Computed values

Ru3Al2Sn in P-3m1, on the lattice of Fe3Al2Sn
functional: MACE-MPA-0 (machine-learned potential)
lowest zone-centre optic mode frequency (negative when imaginary): 177.1 cm^-1